DFT results

According to PET-OMat-S (machine-learned potential), Mg2CdZnO4 [#156] ((11-20)-plane biaxial strain: +1%) has a lowest optical phonon frequency at Γ (imaginary shown as negative) of 59.00 cm^-1.